DFT results

CrFCl₂ (Immm)
functional: r2SCAN+rVV10
ΔE_f: -2.0 eV atom⁻¹

MgNi₂O₄ (Cmcm)
functional: PET-OMat-S (machine-learned potential)
atomic volume: 9 Å3/atom

C₁₄H₆Br₂O₂ (P-1), pressurized to 4 GPa
functional: HSE06+D3(BJ)
computed min. direct gap: 1.910 eV

InCoI₃ (C2/m)
functional: hybrid DFT (HSE06)
computed bandgap energy: 2.2 eV